Within r2SCAN, the (0001) face of Cr7Zn2SbSe2S6 (P-31m) is found to have a work function of 4.46 eV.
Within r2SCAN, the (1 0 3) face of W7V2Nb (P2/m) is found to have a work function of 4.79 eV.
Within r2SCAN, the (1 0 0) face of TiInCuTe3 (P21/m) is found to have a work function of 4.02 eV.
The (10-10) surface of ZrN (P63/mmc) was studied in r2SCAN, where its work function equals 3.11 eV. As measured, ZrN (Fm-3m) has a work function of 3.9 eV.
The (1 0 1) face of Ta5B6 (Cmmm) was studied in r2SCAN, where its work function equals 4.34 eV.
Within r2SCAN+rVV10, the (2 1 1) face of InS (indium(II) sulfide) (Fm-3m) is found to have a work function of 4.31 eV.
The (10-12) face of Y3P (P63/mmc) was studied in PBEsol, where its work function equals 3.18 eV.
Within r2SCAN, the (1 0 5) face of W9Nb (P4/mmm) is found to have a work function of 4.79 eV.
The (110) surface of Lu2Ti4Ga3N3 (Cmcm) was studied in PBEsol, where its work function equals 3.37 eV.
Within r2SCAN, the (110) surface of TaIr6Ga (Fm-3m) is found to have a work function of 4.68 eV.
Within r2SCAN, the (2 1 0) face of HfPaN2 (P4/mmm) is found to have a work function of 2.95 eV.
Within r2SCAN, the (111) surface of PaNi2OsBe2 (Cmmm) (no spin) is found to have a work function of 4.21 eV.
Within r2SCAN, the (1 0 3) face of Ga2Ta4N (P4/mmm) is found to have a work function of 4.69 eV.
Within r2SCAN, the (2 1 1) face of B2 RhY (Pm-3m) is found to have a work function of 3.20 eV.
The (3 1 0) face of Ga3Zr4Lu2N3 (Cmcm) was studied in r2SCAN, where its work function equals 3.62 eV.
Within r2SCAN, the (100) surface of TmNi2RuBe2 (Cmmm) (no spin) is found to have a work function of 4.14 eV.